Simulation summary

[spin-polarized r²SCAN+rVV10 on geometries relaxed without spin] shorted SrIrO3(001)/KNbO3(001)/SrIrO3(001) MFM stack (tetragonal P4mm ferroelectric, SrO electrode termination), t_FE = 17 cation layers, NbO2-terminated, cubic perovskite SrIrO3 strained to the FE lattice, sharp interfaces, single domain (remark: the same calculation in HSE06 missed its lab check; sensitive to the k-mesh; carriers spilled into the film in r2SCAN+rVV10, so barriers and fields reflect a pinned band edge, not the interface): electron barrier height for polarization directed away from the interface = 0.07 eV, electron barrier height for polarization directed toward the interface = -0.51 eV, hole Schottky barrier height with polarization pointing away from the interface = 1.91 eV, p-type SBH (polarization into the interface) = 2.49 eV
[LDA on r²SCAN+rVV10 geometries] a shorted capacitor of wurtzite Al0.67Sc0.33N (0001) between Mo(110) electrodes, 8 cation planes thick, ordered alloy with zigzag chains of the rarer cation, bcc Mo strained to fit the film, abrupt single-domain model, with 2/3 N added for each outermost cation at its top interface, polarized away from the top interface (remark: the same calculation in HSE06 missed its lab check; an electrode reconstructed): electron barrier height for polarization directed away from the interface = 1.43 eV, electron barrier height for polarization directed toward the interface = 1.05 eV, hole Schottky barrier height with polarization pointing away from the interface = 1.25 eV, p-type SBH (polarization into the interface) = 1.64 eV
[PBEsol with a finer k-mesh on r²SCAN+rVV10 geometries] short-circuited Ni(111)/wurtzite Al0.75Sc0.25N(0001)/Ni(111) capacitor, monodomain ferroelectric 8 cation layers thick, fcc Ni strained to be commensurate with it, less abundant cation ordered into zigzag chains, sharp interfaces (remark: the same calculation in HSE06 missed its lab check): electron barrier height for polarization directed away from the interface = 1.76 eV, electron barrier height for polarization directed toward the interface = 2.04 eV, hole Schottky barrier height with polarization pointing away from the interface = 1.83 eV, p-type SBH (polarization into the interface) = 1.55 eV
[PBEsol with a finer k-mesh on r²SCAN+rVV10 geometries] (001)-oriented polar orthorhombic Hf0.5Zr0.5O2 (space group Pca2_1) between short-circuited nitrogen-terminated WN(0001) electrodes, monodomain ordered-alloy ferroelectric 8 cation layers thick, NiAs-type WN constrained to its in-plane lattice, abrupt interfaces, polarization with respect to Fm-3m fluorite (remark: the same calculation in HSE06 missed its lab check; the electrode is strained by up to 7.2%; the relaxation didn't fully converge; an electrode reconstructed): electron barrier height for polarization directed away from the interface = 1.16 eV, electron barrier height for polarization directed toward the interface = 2.48 eV, hole Schottky barrier height with polarization pointing away from the interface = 2.93 eV, p-type SBH (polarization into the interface) = 1.60 eV